DFT results

crystal, symmetry, case, method, result
triclinic V2O5, P-1, "Lu dopant on a vanadium site (Lu_V) (5-fold site), 1-in-8 replacement", DFT-PBEsol, total spin magnetic moment of the cell 0.000 Bohr magnetons; maximum site-projected spin moment 0.000 Bohr magnetons
orthorhombic LaTaO4, -, "Pd dopant on a Ta site (Pd_Ta), 25% Pd substitution", PBEsol+SOC, total spin magnetic moment of the cell 0.984 Bohr magnetons; maximum absolute local orbital moment 0.018 Bohr magnetons
Ga2SeS, -, "Sb dopant on a Se site (Sb_Se) in a sheet, 1-in-8 replacement", DFT-PBEsol, total spin magnetic moment of the cell 1 Bohr magnetons; maximum site-projected spin moment 0.184 Bohr magnetons
rhombohedral TeO3, R-3c, "Li dopant on a Te site (Li_Te), 1-in-8 replacement", DFT (r2SCAN), total spin magnetic moment of the cell 5 Bohr magnetons; maximum site-projected spin moment 0.682 Bohr magnetons